Computed values

According to DFT (r2SCAN), Ni$_4$Zn$_3$Si (P4/mmm) has a r2SCAN electron-phonon resistivity at 300 K in the lowest-resistivity direction, including any SOC correction of 7.09 μΩ-cm.

At the DFT (r2SCAN) level, ScNiAl$_2$ (Cmcm) shows a r2SCAN electron-phonon resistivity at 300 K in the lowest-resistivity direction, including any SOC correction of 11.49 μΩ-cm.

At the DFT (r2SCAN) level, Ti$_3$GeN (Cmcm) shows a r2SCAN electron-phonon resistivity at 300 K in the lowest-resistivity direction, including any SOC correction of 16.15 μΩ-cm.

At the DFT (r2SCAN) level, Nb3S2 (I4/mmm) shows a r2SCAN electron-phonon resistivity at 300 K in the lowest-resistivity direction, including any SOC correction of 22.59 μΩ-cm.

According to DFT (r2SCAN), ZrCu2Cd (Fm-3m) has a r2SCAN electron-phonon resistivity at 300 K in the lowest-resistivity direction, including any SOC correction of 16.56 μΩ-cm.

According to DFT (r2SCAN), TiV$_2$C$_3$ (C2/m) has a r2SCAN electron-phonon resistivity at 300 K in the lowest-resistivity direction, including any SOC correction of 32.83 μΩ-cm.

According to DFT (r2SCAN), LaZnC (C2/m) has a r2SCAN electron-phonon resistivity at 300 K in the lowest-resistivity direction, including any SOC correction of 55.41 μΩ-cm.

At the DFT (r2SCAN) level, Y2ZrN2 (Immm) shows a r2SCAN electron-phonon resistivity at 300 K in the lowest-resistivity direction, including any SOC correction of 35.18 μΩ-cm.

According to DFT (r2SCAN), CaHo2Zn3 (P4/mmm) has a r2SCAN electron-phonon resistivity at 300 K in the lowest-resistivity direction, including any SOC correction of 39.56 μΩ-cm.

At the DFT (r2SCAN) level, Sc$_3$MgRh$_4$ (R-3m) shows a r2SCAN electron-phonon resistivity at 300 K in the lowest-resistivity direction, including any SOC correction of 5.16 μΩ-cm.

At the DFT (r2SCAN) level, TiMoN$_2$ (Pmmn) shows a r2SCAN electron-phonon resistivity at 300 K in the lowest-resistivity direction, including any SOC correction of 22.63 μΩ-cm.

At the DFT (r2SCAN) level, Zr3C2N (P-3m1) shows a r2SCAN electron-phonon resistivity at 300 K in the lowest-resistivity direction, including any SOC correction of 10.51 μΩ-cm.

According to DFT (r2SCAN), Ga$_2$Cu$_2$Er (P4/nmm) has a r2SCAN electron-phonon resistivity at 300 K in the lowest-resistivity direction, including any SOC correction of 14.71 μΩ-cm.

At the DFT (r2SCAN) level, Y$_2$NiIn$_8$ (P4/mmm) shows a r2SCAN electron-phonon resistivity at 300 K in the lowest-resistivity direction, including any SOC correction of 14.30 μΩ-cm.

According to DFT (r2SCAN), NbMoB (Cmcm) has a r2SCAN electron-phonon resistivity at 300 K in the lowest-resistivity direction, including any SOC correction of 14.59 μΩ-cm.

At the DFT (r2SCAN) level, neodymium aluminum germanide (NdAl2Ge2) (P-3m1) shows a r2SCAN electron-phonon resistivity at 300 K in the lowest-resistivity direction, including any SOC correction of 14.42 μΩ-cm.